{"compound": "V_Si near the SiO2/Si(111) interface", "system": "4.9 Å from interface 1 into the Si, bonded to 4 Si atoms", "method": "r2SCAN meta-GGA", "remark": "one site in one model; a nearby site is lower; a lower state of another sort isn't counted; the defect moves or rebonds away from this site; the same calculation in HSE06 missed its lab check", "effective Hubbard correlation energy U of the defect at charge -1 [eV]": 0.33}
{"compound": "Ti-site co-substituted BaTiO3 perovskite (1 Ga + 1 Ta, 8-f.u. cell)", "system": "Cm symmetry, lowest in energy of the configurations tested, zero-stress cell, axes a_pc ≤ b_pc ≤ c_pc, single domain at constant strain and 0 K", "method": "GGA-PBEsol", "remark": "the same calculation in r2SCAN+rVV10 missed its lab check; the cell is polar, so this may be a frozen ferroelectric's response", "average static dielectric constant": 61.6, "static dielectric tensor component ε_aa": 72.8, "static relative permittivity along the b axis": 72.8, "static permittivity ε_c": 39.2}
{"compound": "HfO2", "space_group": "Pca21", "system": "N on O's site next to interstitial H, charge +1, spin 1/2, on the O site with 3 Hf at a mean 2.10 Å, about C1 symmetry, nucleus: Hf with 6 O at 2.05 to 2.20 Å, 1 N at 2.13 Å and 1 H at 2.56 Å, 2.13 Å from the atom with the most spin", "method": "PBEsol on HSE06 geometries", "remark": "this charge is never the stable one; the electron may be partly the host's own; the isotropic part lacks core polarization", "A_iso(¹⁷⁷Hf) [MHz]": -14.6, "dipolar ¹⁷⁷Hf hyperfine coupling constant T (A∥ = a_iso + 2T) [MHz]": 1.45}
{"compound": "AbC BcA-stacked SnSSe/HfSe2 heterobilayer with SnSSe on top, ordered S-Sn-Se from the bottom", "system": "stacking written from the bottom layer up, anion sites capitalized, lattice mismatch fully accommodated by strain", "method": "HSE06 on r2SCAN+rVV10 geometries", "remark": "not checked against measurements", "Γ-point valence band edge referenced to the upper vacuum level [eV]": -5.831, "wavefunction weight on layer 1 from the bottom at the valence band edge E_v [%]": 100, "wavefunction weight on layer 2 from the bottom at the valence band edge E_v [%]": 0.00, "vacuum-aligned CBM at M (top-side vacuum reference) [eV]": -4.924, "layer-projected weight of the conduction band minimum (CBM) on layer 1 from the bottom [%]": 9, "layer-projected weight of the conduction band minimum (CBM) on layer 2 from the bottom [%]": 91}
{"compound": "lateral Sc diffusion within the coincidence-lattice interface of Rh(111) on Ti-terminated TiN(111)", "system": "16:13 lattice match, 13.9° rotation, strains of -0.4% and -0.4% in TiN", "method": "RPBE", "remark": "the same calculation in r2SCAN missed its lab check; an idealized interface; metastable, as the host can rebuild around the defect", "relative energy of the substitutional Sc–vacancy pair on Rh sites, referenced to the most stable Sc state there [eV]": 1.22}
{"compound": "Si-Ge oxidation in Si(GeH3)2(OH)-GeH3 (cluster model for SiGe) by peroxyethanoic acid with added HF, aqueous", "system": "3 extra explicit H2O, preassociated etchant at 1 mol/L, multistep oxidation", "method": "B3LYP-D4/C-PCM", "remark": "this method missed its lab check; ωB97M-V's barriers for Ge and SiGe are far above those from measured etch rates", "free energy difference at 25 °C between the two points that fix the ωB97M-V barrier (upper minus lower) [kJ mol⁻¹]": 73.0}
{"compound": "Al2Cu", "space_group": "I4/mcm", "system": "unsupported (110) film with a thickness of 3.11 nm, made, 29-layer slab, Al-terminated on both sides, outermost Al–Al interlayer spacing 1.35 Å before relaxation, ordered N adlayer on the top surface at 4.9 atoms/nm²", "method": "RPBE on rescaled r2SCAN geometries", "DOS at E_F per conductor atom [states/(eV atom)]": 0.382}
{"compound": "α-cristobalite SiO2(101) surface with 4.9 single silanol groups per nm²", "system": "band of the O-H stretch of weakly hydrogen-bonded OH bonded to Si (the higher in wavenumber of 2 such; one mode per cell) at the reacting site after the step O-H* + MoCl5 → O-MoCl4* + HCl, simulation cell of 1.6 nm²", "method": "rev-vdW-DF2", "remark": "the product may have lower forms", "mean length of the bonds involved in the stretch [Å]": 0.977}